| formula | space group | theory | result |
|---|---|---|---|
| Ba$_2$AgAu$_2$ | P4/mbm | r²SCAN | DOS at E$_F$ 0.51 per eV per atom |
| AgGaGeSe$_4$ | I$\bar{4}$ | r²SCAN+rVV10 | energy separation ΔE to the next valence band 0.00 eV |